Calculated properties

tetragonal NaMgSb [P4/nmm, no. 129] by HSE06 + SOC => σaa/τ at zero doping and T = 900 K 0.0023 ×10¹⁸ per Ω m s, intrinsic σ/τ along c at 900 K 0.0013 ×10¹⁸ per Ω m s
HfCu2P2 [P-3m1] by r2SCAN + SOC (remark: The undoped crystal's own electrons and holes change the coefficient by 10 μV/K or more up to 10²¹ per cm³ at 300 K, up to 10²¹ at 600 K and up to 10²¹ at 900 K, and the second set's often at heavier doping and lower temperature too. Those values, of which some even have their sign reversed, hang on the overlap, and on giving electrons and holes the same relaxation time. r2SCAN can close a real gap) => σaa/τ at zero doping and T = 300 K 110 ×10¹⁸ per Ω m s, σaa/τ at zero doping and T = 600 K 120 ×10¹⁸ per Ω m s, σaa/τ at zero doping and T = 900 K 120 ×10¹⁸ per Ω m s, intrinsic σ/τ along c at 300 K 160 ×10¹⁸ per Ω m s, intrinsic σ/τ along c at 600 K 160 ×10¹⁸ per Ω m s, intrinsic σ/τ along c at 900 K 160 ×10¹⁸ per Ω m s
hexagonal HfIr3B4 [P63/m, no. 176] by r2SCAN + SOC (remark: The undoped crystal's own electrons and holes change the coefficient by 10 μV/K or more up to 10²¹ per cm³ at 300 K, up to 10²¹ at 600 K and up to 10²¹ at 900 K, and the second set's often at heavier doping and lower temperature too. Those values, of which some even have their sign reversed, hang on the overlap, and on giving electrons and holes the same relaxation time. r2SCAN can close a real gap. HSE06 gives these bands no gap) => ratio of electrical conductivity to relaxation time at 300 K without doping 160 ×10¹⁸ per Ω m s, ratio of electrical conductivity to relaxation time at 600 K without doping 150 ×10¹⁸ per Ω m s, ratio of electrical conductivity to relaxation time at 900 K without doping 140 ×10¹⁸ per Ω m s
BeZnSi2As4 [I-4] by r2SCAN + SOC => ratio of electrical conductivity to relaxation time at 900 K without doping 0.0032 ×10¹⁸ per Ω m s
orthorhombic Cd2GeAs4 [Pnma, no. 62] by r2SCAN + SOC (remark: The undoped crystal's own electrons and holes change the coefficient by 10 μV/K or more up to 10¹⁸ per cm³ at 600 K and up to 10¹⁹ at 900 K, and the second set's often at heavier doping and lower temperature too. Those values, of which some even have their sign reversed, hang on the gap, and on giving electrons and holes the same relaxation time. r2SCAN usually makes a gap too narrow. HSE06 gives these bands a gap of 0.66 eV) => intrinsic σ/τ along c at 300 K 0.0012 ×10¹⁸ per Ω m s, intrinsic σ/τ along c at 600 K 0.13 ×10¹⁸ per Ω m s, intrinsic σ/τ along c at 900 K 0.76 ×10¹⁸ per Ω m s
orthorhombic Hg2CdTeSe2 [Cmc21, no. 36] by r2SCAN + SOC (remark: The undoped crystal's own electrons and holes change the coefficient by 10 μV/K or more up to 10¹⁹ per cm³ at 300 K, up to 10²⁰ at 600 K and up to 10²⁰ at 900 K, and the second set's often at heavier doping and lower temperature too. Those values, of which some even have their sign reversed, hang on the gap, and on giving electrons and holes the same relaxation time. r2SCAN usually makes a gap too narrow. HSE06 gives these bands a gap of 0.29 eV) => intrinsic σ/τ along c at 300 K 0.43 ×10¹⁸ per Ω m s, intrinsic σ/τ along c at 600 K 1.3 ×10¹⁸ per Ω m s, intrinsic σ/τ along c at 900 K 2.5 ×10¹⁸ per Ω m s
monoclinic Ba5TeS4 [C2/m, no. 12] by r2SCAN + SOC => ratio of electrical conductivity to relaxation time at 900 K without doping 5.5e-05 ×10¹⁸ per Ω m s
orthorhombic BaAg2SnS4 [I222, no. 23] by HSE06 + SOC => σaa/τ at zero doping and T = 900 K 0.00079 ×10¹⁸ per Ω m s, relaxation-time-normalized electrical conductivity of the undoped crystal parallel to the b axis at 900 K 0.00065 ×10¹⁸ per Ω m s, intrinsic σ/τ along c at 900 K 0.00040 ×10¹⁸ per Ω m s
tetragonal Cu6TaNbS8 [P-4m2, no. 115] by r2SCAN + SOC => σaa/τ at zero doping and T = 900 K 9.9e-05 ×10¹⁸ per Ω m s, intrinsic σ/τ along c at 900 K 0.00010 ×10¹⁸ per Ω m s
orthorhombic Ca2MgAs2 [Cmc21, no. 36] by r2SCAN + SOC => σaa/τ at zero doping and T = 900 K 0.00078 ×10¹⁸ per Ω m s, relaxation-time-normalized electrical conductivity of the undoped crystal parallel to the b axis at 900 K 0.00023 ×10¹⁸ per Ω m s, intrinsic σ/τ along c at 900 K 0.00026 ×10¹⁸ per Ω m s
tetragonal AgSnSeF [P4/nmm, no. 129] by HSE06 + SOC => σaa/τ at zero doping and T = 900 K 0.0026 ×10¹⁸ per Ω m s, intrinsic σ/τ along c at 900 K 0.00073 ×10¹⁸ per Ω m s
orthorhombic Ba2MgBi2 [Cmc21, no. 36] by r2SCAN + SOC (remark: The undoped crystal's own electrons and holes change the coefficient by 10 μV/K or more up to 10¹⁸ per cm³ at 600 K and up to 10¹⁹ at 900 K, and the second set's often at heavier doping and lower temperature too. Those values, of which some even have their sign reversed, hang on the gap, and on giving electrons and holes the same relaxation time. r2SCAN usually makes a gap too narrow. HSE06 gives these bands a gap of 0.47 eV) => ratio of electrical conductivity to relaxation time at 300 K without doping 0.00011 ×10¹⁸ per Ω m s, ratio of electrical conductivity to relaxation time at 600 K without doping 0.033 ×10¹⁸ per Ω m s, ratio of electrical conductivity to relaxation time at 900 K without doping 0.29 ×10¹⁸ per Ω m s
orthorhombic Mg6Sn2Si [Immm, no. 71] by HSE06 + SOC => ratio of electrical conductivity to relaxation time at 300 K without doping 0.011 ×10¹⁸ per Ω m s, ratio of electrical conductivity to relaxation time at 600 K without doping 0.56 ×10¹⁸ per Ω m s, ratio of electrical conductivity to relaxation time at 900 K without doping 2.9 ×10¹⁸ per Ω m s
rhombohedral InGaAsP [R3m, no. 160] by HSE06 + SOC => σaa/τ at zero doping and T = 300 K 6.2e-06 ×10¹⁸ per Ω m s, σaa/τ at zero doping and T = 600 K 0.0070 ×10¹⁸ per Ω m s, σaa/τ at zero doping and T = 900 K 0.098 ×10¹⁸ per Ω m s, intrinsic σ/τ along c at 300 K 3.1e-06 ×10¹⁸ per Ω m s, intrinsic σ/τ along c at 600 K 0.0035 ×10¹⁸ per Ω m s, intrinsic σ/τ along c at 900 K 0.046 ×10¹⁸ per Ω m s
tetragonal Cu2CdO4 [I41/a, no. 88] by r2SCAN + SOC (remark: The undoped crystal's own electrons and holes change the coefficient by 10 μV/K or more up to 10¹⁹ per cm³ at 600 K and up to 10²⁰ at 900 K, and the second set's often at heavier doping and lower temperature too. Those values, of which some even have their sign reversed, hang on the gap, and on giving electrons and holes the same relaxation time. r2SCAN usually makes a gap too narrow. HSE06 gives these bands a gap of 1.76 eV) => σaa/τ at zero doping and T = 300 K 3.6e-05 ×10¹⁸ per Ω m s, σaa/τ at zero doping and T = 600 K 0.032 ×10¹⁸ per Ω m s, σaa/τ at zero doping and T = 900 K 0.38 ×10¹⁸ per Ω m s, intrinsic σ/τ along c at 300 K 2.6e-05 ×10¹⁸ per Ω m s, intrinsic σ/τ along c at 600 K 0.022 ×10¹⁸ per Ω m s, intrinsic σ/τ along c at 900 K 0.26 ×10¹⁸ per Ω m s
3R-WS2 [R3m] by r2SCAN + SOC (remark: The undoped crystal's own electrons and holes change the coefficient by 10 μV/K or more up to 10¹⁸ per cm³ at 900 K, and the second set's often at heavier doping and lower temperature too. Those values hang on the gap, and on giving electrons and holes the same relaxation time. r2SCAN usually makes a gap too narrow. HSE06 gives these bands a gap of 1.45 eV) => ratio of electrical conductivity to relaxation time at 600 K without doping 0.00023 ×10¹⁸ per Ω m s, ratio of electrical conductivity to relaxation time at 900 K without doping 0.013 ×10¹⁸ per Ω m s